trigonal BaSn2Te3 (space group No. 164); r²SCAN+rVV10; computed band gap 0.91 eV
monoclinic Nd3Ti3O8Se2 (space group No. 11); HSE (remark: 4f levels left out); computed band gap 1.69 eV
monoclinic NaFe3(SO4)2(OH)6 (space group No. 5); HSE; computed band gap 3.63 eV
monoclinic Zn2MnSe3 (space group No. 9); HSE; computed band gap 2.68 eV
Na2UTaO6 (space group P4mm); HSE; computed band gap 3.80 eV
trigonal RbHgAlF6 (space group No. 149); HSE; computed band gap 5.28 eV
hexagonal RbNbSi3O9 (space group No. 188); HSE; computed band gap 5.14 eV
rhombohedral Rb2KPu3O12 (space group No. 166); r²SCAN; computed band gap 1.19 eV